Simulation summary

compound	system	functional	remark	result
R3m InGaZnO4 with 11.1% of the Ga atoms replaced by Hf (1.4×10²¹ cm⁻³)	Ga and Zn on separate crystal planes, periodically arranged neutral dopants, cell fixed to the undoped r2SCAN one, spin-orbit interaction omitted	TASK on r²SCAN geometries	the same calculation in HSE06 missed its lab check	calculated change in the band gap (undoped host with as many electrons in jellium) -0.034 eV; rise of the absorption edge (undoped host with as many electrons in jellium) 1.243 eV; optical effective mass (undoped host with as many electrons in jellium) 0.473 m_e; unscreened plasma energy (undoped host with as many electrons in jellium) 1.99 eV
Ru(0001) precovered with 1/4 ML O in hcp hollow sites (2×2) after adsorption of 11.9 F atoms per nm²	removal of one surface atom as RuF3(g), surface area of 1.01 nm² per cell	RPBE//r²SCAN+rVV10	not checked against measurements; a rebuilt layer, which a real surface needn't reach; an upper bound	removal energy (at the easiest site found, with any ligands taken from the surface) 2.71 eV
bare (111)-oriented rhodium surface	surface Rh atom (bonded to 9 Rh, and to O of the adsorbate; 0.1 Å above the adsorbate-free surface's top heavy atom) beside intact adsorbed EtOH, surface coverage 1.01 nm⁻²	r²SCAN+rVV10	-	shortest bond length Rh-Rh 2.69 Å; longest bond length Rh-Rh 2.71 Å; bond length Rh-O (to the adsorbate) 2.23 Å
amorphous InGaZnO_x (In/Ga/Zn molar ratio 1/3/6)	Zn atom (bonded to 4 O; 3.31 Å from the defect) at interstitial H (charge -1; as H on metal; nearest metals Zn at 1.7 Å, Zn at 1.7 Å, Zn at 2.9 Å, Ga at 3.0 Å and Zn at 3.3 Å)	r2SCAN	such values missed their lab check; a learned potential made the glass; usually not the lowest form at this charge; includes a lasting rearrangement of the glass	quadrupole coupling C_Q of ⁶⁷Zn 27.2 MHz; field-gradient asymmetry η 0.48